Simulation summary

We ran HSE06 on Si on Ga's site with added H near the interface of amorphous Al2O3 on β-Ga2O3(-201) (interface 1, 2.3 Å deep in β-Ga2O3) (remark: one site in one model; its depth differs with its charge; not checked against measurements) and found that its binding energy (positive if bound) relative to interstitial H 4.3 Å into the β-Ga2O3 (Fermi level at the VBM of β-Ga2O3) is 0.05 eV, its binding energy (positive if bound) relative to interstitial H 4.3 Å into the β-Ga2O3 (Fermi level at mid-gap of β-Ga2O3) is 0.05 eV and its binding energy (positive if bound) relative to interstitial H 4.3 Å into the β-Ga2O3 (Fermi level at the CBM of β-Ga2O3) is 0.05 eV.